beta-gallium oxide (C2/m), C_O–S_O pair, charge +1, spin 1/2, on the O site with 3 Ga at a mean 1.91 Å and the O site with 3 Ga at a mean 1.91 Å, about C1 symmetry, nucleus: Ga with 3 O at 1.80 to 1.82 Å and 1 S at 2.23 Å, 3.14 Å from the atom with the most spin by r2SCAN on HSE06 geometries (remark: this charge is never the stable one; the isotropic part lacks core polarization; in a test radical the isotropic part was over 25% off the all-electron value) -> Fermi contact term for ⁶⁹Ga 37.1 MHz, dipolar hyperfine coupling T(⁶⁹Ga) (A∥ = A_iso + 2T) 3.34 MHz
4H-silicon carbide, O_C–H_i pair, C k-site, spin moment 1 μB at q = 0, 0 μB at q = -1, not the ground-state structure at q = 0 but a metastable one by HISS (remark: such values missed their lab check) -> Franck–Condon shift d_FC in charge state 0, from the geometry of charge state -1 1.76 eV